Computed values

Mg2CdHg2Te5 [F222] / PET-OMAD-S (machine-learned potential) / energy difference ΔE with respect to the C222 ordered configuration: -2.724 meV per atom